Simulation summary

Within BEEF-vdW, the (110) surface of Ba2Mg3Pt2 (C2/m) (8.0 Å film) is found to have a work function of 2.75 eV.
A (100) film of CoSe₂ (cobalt diselenide) (roughly 9 Å in thickness, outermost Se sites occupied by S) was studied in DFT (PBEsol), where its work function equals 5.30 eV.